Ti3Te (Pm-3n) by r2SCAN+rVV10 => total solar absorptance of a smooth, flat surface 41 %, Q$_{LSP}$ (−ε′/ε″) at 532 nm 0.15, 532 nm reflectivity 56 %, T$_{vis}$ (daylight, 10 nm thick film) 20 %